HfFe₄Ge₂ (No. 136)
functional: r2SCAN+rVV10
remark: doubtful: it includes the strain energy of another functional's geometry
formation energy from the elements: -0.20 eV atom⁻¹

Tl₂O₆BrCl (No. 160)
functional: HSE06
formation energy from the elements: -0.18 eV atom⁻¹

Sc₂Pt₂In (No. 127)
functional: LDA
remark: doubtful: it includes the strain energy of another functional's geometry
formation energy from the elements: -1.07 eV atom⁻¹

Mn₃Pd₇ (No. 12)
functional: r²SCAN
remark: not the ground state; doubtful: it includes the strain energy of another functional's geometry
formation energy from the elements: -0.40 eV atom⁻¹

SnPt₂O₆ (No. 12)
functional: SevenNet-l3i5+D3(BJ) (machine-learned potential)
formation energy from the elements: -0.80 eV atom⁻¹

BaPt (No. 194)
functional: SG4
formation energy from the elements: -0.65 eV atom⁻¹

Y₄P₃Sb (No. 65)
functional: GGA-PBEsol
formation energy from the elements: -1.53 eV atom⁻¹

AuBiOS (No. 67)
functional: r2SCAN+D4
remark: doubtful: it includes the strain energy of another functional's geometry
formation energy from the elements: -0.77 eV atom⁻¹

Ta₂NbAg₆ (No. 166)
functional: LDA
remark: doubtful: it includes the strain energy of another functional's geometry
formation energy from the elements: 0.24 eV atom⁻¹

Zr₃TiV₆Ir₂ (No. 160)
functional: GGA-PBEsol
formation energy from the elements: -0.42 eV atom⁻¹

Hf₃Ir₂CuAl₃ (No. 189)
functional: GGA-PBEsol
formation energy from the elements: -0.76 eV atom⁻¹

ScZrCoZn (No. 216)
functional: rSCAN
formation energy from the elements: -0.25 eV atom⁻¹